Calculated properties

At the r²SCAN+rVV10 level, LaHCl2 (P63/mmc, #194) shows a shortest La–H bond length of 2.33 Å and a shortest La–Cl bond length of 2.93 Å.

At the r²SCAN+rVV10 level, PtC10N2H8Br2Cl2 (P-1, #2) shows a shortest H–C bond length of 1.08 Å, a shortest N–C bond length of 1.35 Å, a dNN(C–C) of 1.38 Å, a shortest C–Br bond length of 1.89 Å, a shortest N–Pt bond length of 2.01 Å and a shortest Pt–Cl bond length of 2.31 Å.